Crystal  System  Theory  Minimum C-W distance between adsorbate C and surface W [Å]  Minimum O-W distance between adsorbate O and surface W [Å]  Minimum H-W distance between adsorbate H and surface W [Å]  Largest Δr(C–O) upon adsorption [Å]  Largest Δr(C–H) upon adsorption [Å]  Largest change in carbon-carbon bond length on adsorption [Å]
butanal adsorbed on bare W(110)  undissociated, 0.88 molecules/nm²  r2SCAN+rVV10  2.24  2.07  2.06  0.237  0.059  0.011